With DFT-r2SCAN, we obtain for Nb6Pd3PtTa6 (space group #146) a density of states within about 0.4 eV of the Fermi level of 0.993 states/eV per atom and an energy of mixing from Ta3Nb3Pt2 and Ta3Nb3Pd2 in the R32 structure of -0.126 meV/atom. Calculations on RuSeSn (space group #14) with PET-OMAD-S (machine-learned potential) yield a shear modulus (Hill average) of 46.05 GPa, a Young's modulus (Hill average) of 121.5 GPa, a Poisson's ratio (Hill average) of 0.319, a longitudinal speed of sound in a polycrystal of 4.556 km/s, a transverse speed of sound in a polycrystal of 2.351 km/s and an elastic Debye temperature of 289.4 K. Calculations on a Mg-for-In substitution in Al3As3InP (space group #25) (1 out of 4) with vdW-DF-C09 (remark: doubtful) yield a net spin moment of the cell of 0.234 μB and a largest spin moment on one atom of 0.093 μB. With DFT-HSE06, we obtain for V substituting for Ni in B2 NiAl (space group Pm-3m) (1 in 16) a substitution energy of 1.90 eV. Calculations on Fe substituting for Pt in Pt (space group Fm-3m) (1 in 27) with vdW-DF2 (remark: doubtful) yield a density of states within about 0.4 eV of the Fermi level of 1.607 states/eV per atom and a net spin moment of the cell of 6.439 μB. With BEEF-vdW, we obtain for AlCr2S6Sc (space group #146) a largest spin moment on one atom of 2.912 μB. With PBEsol+SOC, we obtain for an ultrathin sheet of S2Se2SnV (space group #10) (2 ML) (remark: doubtful: the cells may differ in a second way, such as a distortion that only some of them made, so their differences needn't come from the stated change) a density of states within about 0.2 eV of the Fermi level of 0.523 states/eV per atom and a largest spin moment on one atom of 0.852 μB. Calculations on the (11-20) facet of Al2Au2BaMg (space group #164) (4.5 Å thick film) with mBEEF yield a density of states within about 0.2 eV of the Fermi level of 0.499 states/eV per atom. Calculations on a neutral vacant Br site in Br4Cl2MnTl2 (space group #139) (cell size N_atoms = 36) with DFT-HSE06 yield a net spin moment of the cell of 13 μB, a largest spin moment on one atom of 3.908 μB and a calculated gap between filled and empty levels of 0.843 eV. Calculations on CuFe4Ni3 (space group #65) with DFT-PBEsol yield a density of 8.821 g/cm³, a mean distance to the nearest neighbour of 2.465 Å, a lattice constant a of 6.965 Å, a lattice constant b of 7.172 Å, a lattice constant c of 3.490 Å and a mean distance from Cu to its 12 nearest neighbours of 2.494 Å. Calculations on Ba2Bi2CaSr (space group #115) with PET-OMat-S (machine-learned potential) yield a shear modulus (Hill average) of 12.40 GPa, a Young's modulus (Hill average) of 31.25 GPa, an energy of mixing from BaCaBi and BaSrBi in the P4/nmm structure of 2.885 meV/atom, a Poisson's ratio (Hill average) of 0.260, a longitudinal speed of sound in a polycrystal of 2.658 km/s and a transverse speed of sound in a polycrystal of 1.514 km/s. With DFT-HSE06, we obtain for a P-for-Se substitution (site 3 of 3) in MoSe3Te5W3 (space group #8) (1 out of 6) a calculated widest gap near the Fermi level of 0.411 eV and a calculated gap between filled and empty levels of 0.000 eV.